{"compound": "V4WCr", "space_group": "P4/mmm", "method": "HSE06", "calculated bandgap [eV]": 0.0}
{"compound": "InSbTe₃", "space_group": "P2₁/m, #11", "system": "in the BiSbTe₃ lattice", "method": "WC", "remark": "doubtful: the gap is so narrow that the bands may be crossed or inverted", "calculated bandgap [eV]": 0.1}
{"compound": "AgHg₂InSe₄", "space_group": "I-42m, #121", "system": "-3% biaxial strain parallel to (001)", "method": "rev-vdW-DF2", "calculated bandgap [eV]": 0.0}
{"compound": "Li₃Sb", "space_group": "Pm-3n, #223", "method": "PBEsol", "calculated bandgap [eV]": 0.4, "observed": "Li3Sb (α, Na3As type, P63/mmc): band gap = 1.0 eV (thermal gap, approximate)"}
{"compound": "AgGa₄AlSe₈", "space_group": "P-42m, #111", "method": "r2SCAN", "calculated bandgap [eV]": 0.9}
{"compound": "NaBeAs", "space_group": "P6₃/mmc, #194", "method": "HSE12s", "calculated bandgap [eV]": 2.0}
{"compound": "NaTe", "space_group": "C2/m, #12", "method": "B1WC", "calculated bandgap [eV]": 1.3}
{"compound": "TiMoSSe3", "space_group": "P3m1", "system": "+1.6% biaxial strain in the (0001) plane", "method": "LDA", "calculated bandgap [eV]": 0.0}
{"compound": "KCaBr₃", "space_group": "Cmcm, #63", "system": "-1.5% biaxial strain parallel to (001)", "method": "DD-r²SCANH", "calculated bandgap [eV]": 7.4}
{"compound": "CuMg₂AlS₄", "space_group": "I-42m, #121", "method": "HSE06", "calculated bandgap [eV]": 3.5}
{"compound": "Ti₃Zn", "space_group": "Pm-3n, #223", "method": "PBEsol", "calculated bandgap [eV]": 0.0}
{"compound": "GaAl₃N₂P₂", "space_group": "P3m1, #156", "method": "HISS", "calculated bandgap [eV]": 0.5}
{"compound": "LuAlO3", "space_group": "R3c", "method": "LDA", "calculated bandgap [eV]": 5.1}
{"compound": "In₃P₂Sb", "space_group": "I-4m2, #119", "method": "HSE06", "calculated bandgap [eV]": 0.6}
{"compound": "Rb₂NaRhI₆", "space_group": "P-3m1, #164", "method": "PBEsol+DMFT", "calculated bandgap [eV]": 1.5}
{"compound": "CaIn2PbBr6", "space_group": "R3", "system": "-1.5% uniaxial strain along [0001]", "method": "HSE06", "calculated bandgap [eV]": 3.8}
{"compound": "In2Se", "space_group": "C2/m", "method": "HSE06", "calculated bandgap [eV]": 0.0}
{"compound": "NiSe₂", "space_group": "P-3m1, #164", "system": "-1.2% biaxial strain parallel to (0001)", "method": "r²SCAN+D3(BJ)", "calculated bandgap [eV]": 0.0}
{"compound": "GaB₃As₂PSb", "space_group": "Cm, #8", "method": "HSE12s", "calculated bandgap [eV]": 0.4}
{"compound": "TaNbInC", "space_group": "P-3m1, #164", "method": "HSE06", "calculated bandgap [eV]": 0.0}
{"compound": "Ac4N2S3", "space_group": "C2/m", "method": "AM05", "calculated bandgap [eV]": 1.3}
{"compound": "w-BN", "space_group": "P6₃mc, #186", "system": "+0.75% shear, axes [11-20] and [1-100]", "method": "DD-r²SCANH", "calculated bandgap [eV]": 7.4, "observed": "unstrained BN (h-BN, P63/mmc): band gap = 5.9 eV (approximate)"}
{"compound": "PbC₂O₄", "space_group": "C2/c, #15", "method": "mBJ", "calculated bandgap [eV]": 4.2}
{"compound": "Ag₄CuIn", "space_group": "P3m1, #156", "method": "PBEsol", "calculated bandgap [eV]": 0.0}